compound, symmetry, method, result
rhombohedral Ba2Cu2IrO6, "R-3m, no. 166", HSE06, calculated Eg (direct) 0.63 eV
cubic Li7Mg, "Fm-3m, no. 225", r2SCAN, real part of the dielectric function at 633 nm -10; imaginary relative permittivity (2nk) at 633 nm 1.9